Calculated properties

- hexagonal W₂MoC₃ (tungsten molybdenum carbide) (space group P6̄m2), neutral antisite tungsten on the molybdenum sublattice (W_{Mo}), 24-atom supercell: LAK density of states N(E) averaged over approximately EF ± 0.4 eV 0.140 states/eV per atom
- GaAl₂As₃ (gallium aluminum arsenide), thin film exposing the (100) face, ~10 Å thick ({110} of the parent cubic lattice), outermost As replaced by Sb: r2SCAN meta-GGA ionization energy 4.9 eV
- TaNbCo4 (space group P-3m1): GGA-PBE a-axis lattice constant 4.767 Å, lattice parameter c 7.729 Å
- orthorhombic Sc₄InN₅ (scandium indium nitride) (space group Immm), (010) facet, film thickness 4.6 Å: GGA-PBE average nearest-neighbor distance 2.169 Å, film thickness t from the outermost nuclear positions 2.445 Å, shortest interatomic distance 2.114 Å
- orthorhombic aluminum niobate(010) (space group Pbcn), film thickness 16.9 Å: revPBE (remark: doubtful: it includes the strain energy of another functional's geometry) γ_surf 1.0 J m⁻²
- V₂CP MAX phase, chromium replacing vanadium (Cr_{V}), with 25% chromium: GGA-PBEsol a-axis lattice constant 3.018 Å, lattice parameter c 10.76 Å, average distance from the impurity site to the 3 nearest atoms 1.992 Å, per-atom volume change ΔV/V0 -1.480 %
- InAl2GaO6 (space group R3): PBE+D3(BJ) (remark: doubtful) direction-averaged hole mass mh (harmonic mean) 1.633 m_e
- ZrNbC2 (space group R-3m), (11-20) surface, 9.6 Å film: optB88-vdW density of states N(E) averaged over approximately EF ± 0.2 eV 0.390 states/eV per atom
- Cd2ZnS2Se (space group I-4m2), (100) surface, 8.1 Å film: DFT-LDA electron affinity (EA) 4.5 eV
- hexagonal NbWS₂Te₂ (space group P6̄m2), neutral antisite tungsten on the tellurium sublattice (W_{Te}), 24-atom supercell, referenced to the pure elements: optB88-vdW (remark: doubtful: it includes the strain energy of another functional's geometry) defect formation enthalpy ΔHf 2.3 eV
- trigonal Cu₂InAlO₄ (copper indium aluminum oxide) (space group P3̄m1): PBEsol+U conduction-band effective mass 0.46 m_e
- monoclinic Ge₂Si₃(001) (space group C2/m), H-passivated thin film, t = 10.6 Å: HSE06@PBE electron affinity (EA) 3.3 eV
- tetragonal RbAlHf₂O₆ (rubidium aluminum hafnium oxide) (space group P4/mmm): GGA-PBE conduction-band effective mass 0.48 m_e
- hexagonal RbSn₂AsBr₂ (space group P6̄m2), sulfur replacing bromine (S_{Br}), on 1 of 8 sublattice sites: GGA-PBEsol (remark: doubtful) substitutional energy 1.0 eV
- HfS2, sheet: GGA-PBE electron affinity (EA) 5.1 eV
- trigonal Mg₃ZnO₄ (magnesium zinc oxide) (space group P3m1): MACE-MPA-0 (machine-learned potential) formation enthalpy -2.5 eV/atom
- orthorhombic GeSn₃O₈ (space group Immm), nitrogen replacing oxygen (N_{O}) (site 3 of 3), on 1 of 16 sublattice sites: GGA-PBE total spin magnetic moment of the cell 1 Bohr magnetons, maximum site-projected spin moment 0.567 Bohr magnetons
- L10 NiCu(110) (space group P4/mmm), film thickness 14.0 Å: PW91 vacuum work function 4.9 eV
- In2GaAlSb4 (space group Cm), (010) surface, 11.4 Å film: GGA-PBE ionization energy 4.6 eV
- zincblende germanium carbide, neutral interstitial lithium atom (Liᵢ), 32-atom supercell: HSE06 hybrid DFT theoretical maximum gap around the Fermi energy 2.217 eV, theoretical electronic gap between occupied and empty levels 0.000 eV
- cubic Na₃AgIn₂ intermetallic (space group Fd3̄m), neutral native indium interstitial (Inᵢ), 24-atom supercell: GGA-PBEsol largest displacement of a host atom 2.459 Å
- triclinic Au₂BiSbTe₄ (space group P1), neutral gold vacancy (V_{Au}) (site 1 of 2), 32-atom supercell, referenced to the pure elements: GGA-PBE defect formation enthalpy ΔHf 0.3 eV
- monoclinic HfZrSe₂Te₂ (space group P2/m): LDA+SOC density of states N(E) averaged over approximately EF ± 0.4 eV 0.276 states/eV per atom
- Sc2InY2N5 (space group Immm): GGA-PBEsol formation enthalpy -1.5 eV/atom
- monoclinic Sc₇AlN₈ (scandium aluminum nitride) (space group C2/m), neutral scandium vacancy (V_{Sc}) (site 1 of 4), 32-atom supercell: GGA-PBEsol (remark: doubtful) total spin magnetic moment of the cell 0.286 Bohr magnetons, maximum site-projected spin moment 0.057 Bohr magnetons
- indium arsenide, thin film exposing the (110) face, ca. 13 Å thick, outermost arsenic exchanged for nitrogen: GGA-PBE vacuum work function 4.5 eV
- C14 Mg₂Y (space group P6₃/mmc): rSCAN density of states N(E) averaged over approximately EF ± 0.4 eV 0.959 states/eV per atom
- trigonal WCoAl intermetallic (space group P3₁12), (0001) facet, film thickness 10.7 Å: r2SCAN meta-GGA vacuum work function 4.6 eV
- trigonal In₂SeS (space group P3̄m1), 2D sheet, 3-layer stack: PBE+D3(BJ) energy of cleavage 0.3 J m⁻²
- LuInAsCl, neutral chlorine vacancy (V_{Cl}) in a sheet, 36-atom supercell: WC (remark: doubtful) ionization energy 3.6 eV
- FeB-type titanium monosilicide (space group Pnma), indium replacing silicon (In_{Si}), on 1 of 16 sublattice sites: RPBE (remark: doubtful: it includes the strain energy of another functional's geometry) substitutional energy 2.4 eV
- SnPb2GeSe4 (space group P4/mmm): optB88-vdW mean atomic volume 29 Å³/atom